First-principles data

Crystal & Case & Method & Remark & Result \\
\hline
amorphous 1:4:1 indium-gallium-zinc oxide & metal with the most spin at an O vacancy (charge +1) & LAK on r2SCAN geometries & not checked against measurements; a learned potential made the glass; the isotropic part lacks core polarization; such forms are almost never the stable ones; some sites may ionize in a larger cell & average isotropic hyperfine coupling of gallium-69 over 26 sites where that is Ga 2018 MHz; minimum Fermi contact coupling A$_{iso}$ of ⁶⁹Ga over the 26 sites where that is Ga 902 MHz; highest ⁶⁹Ga Fermi-contact hyperfine coupling across 26 sites where that is Ga 3574 MHz; spread (1σ) of the ⁶⁹Ga Fermi contact coupling constant over 26 sites where that is Ga 754 MHz; isotropic ⁶⁹Ga hyperfine coupling (mean over the 7 sites where it's bonded to 4 O) 2394 MHz \\
amorphous 3:1:1 indium-gallium-zinc oxide & Ga atom (neighbours O at 1.87, 1.91 and 1.96 Å; nearest metal Ga at 2.89 Å; 1.64 Å from the defect) with the most spin in its sphere at an O vacancy with one H 2.4 Å away (charge 0; as H on metal; the missing O was bonded to 3 In and 1 Ga; the metals nearest to the vacant site are Ga at 1.6 Å, In at 2.3 Å, In at 2.5 Å, In at 3.6 Å and Ga at 3.8 Å) & r2SCAN meta-GGA & not checked against measurements; a learned potential made the glass; it may ionize in a larger cell; this method's Ga and In couplings were 30 to 70% too small in two measured radicals; the isotropic part lacks core polarization; this form is never the stable one in HSE06 & isotropic hyperfine coupling a$_{iso}$ of gallium-69 3467 MHz; gallium-69 principal hyperfine value of least magnitude 3412 MHz; ⁶⁹Ga hyperfine principal value (intermediate in magnitude) 3413 MHz; ⁶⁹Ga hyperfine principal value (largest in magnitude) 3577 MHz \\
amorphous Ga$_{2}$O$_{3}$ (a-Ga$_{2}$O$_{3}$) & Ga atom (neighbours O at 1.86, 1.88, 1.88 and 1.90 Å; nearest metal Ga at 2.89 Å; 4.12 Å from the defect) at an O vacancy with one H 2.1 Å away (charge 0; as H on metal; the missing O was bonded to 2 Ga; the metals nearest to the vacant site are Ga at 1.2 Å, Ga at 2.2 Å, Ga at 3.2 Å, Ga at 3.5 Å and Ga at 3.5 Å) & HSE06 on r2SCAN geometries & not checked against measurements; a learned potential made the glass; this method's Ga and In couplings were 30 to 70% too small in two measured radicals; the isotropic part lacks core polarization; this form is never the stable one in HSE06 & isotropic hyperfine coupling a$_{iso}$ of gallium-69 86.0 MHz; gallium-69 principal hyperfine value of least magnitude 83.0 MHz; ⁶⁹Ga hyperfine principal value (intermediate in magnitude) 83.0 MHz; ⁶⁹Ga hyperfine principal value (largest in magnitude) 91.0 MHz \\
amorphous Ga-Zn oxide (Ga:Zn = 1:2) & Ga atom (neighbours O at 1.86, 1.88, 1.89, 1.94 and 2.14 Å; nearest metal Zn at 2.94 Å; 4.63 Å from the defect) at an O vacancy holding one H (charge 0; as H on metal; the missing O was bonded to 3 Ga; nearest metals Ga at 1.7 Å, Ga at 1.9 Å, Ga at 2.3 Å, Zn at 3.4 Å and Zn at 3.7 Å) & r2SCAN meta-GGA & not checked against measurements; a learned potential made the glass; it may ionize in a larger cell; this method's Ga and In couplings were 30 to 70% too small in two measured radicals; the isotropic part lacks core polarization; this form is never the stable one in HSE06 & isotropic hyperfine coupling a$_{iso}$ of gallium-69 157 MHz; gallium-69 principal hyperfine value of least magnitude 153 MHz; ⁶⁹Ga hyperfine principal value (intermediate in magnitude) 153 MHz; ⁶⁹Ga hyperfine principal value (largest in magnitude) 165 MHz \\